Simulation summary

formula; space group; case; method; result
La3Cu3Sb4; I-43d; Sb 3d core level, reference: antimony, in space group 166; r2SCAN; "binding energy with respect to the top of the valence band 527.23 eV; core-level shift -0.97 eV; initial-state shift -1.24 eV; final-state contribution to the core-level shift 0.26 eV"
rock-salt nickel oxide; -; O 1s core level; HSE06; binding energy with respect to the top of the valence band 527.39 eV
orthorhombic calcium orthostannate; No. 55; Ca 2p3/2 core level; HSE06; binding energy with respect to the top of the valence band 342.19 eV
monoclinic InAl₂Sb₃; No. 9; Al 2p3/2 core level; HSE06; binding energy with respect to the top of the valence band 73.00 eV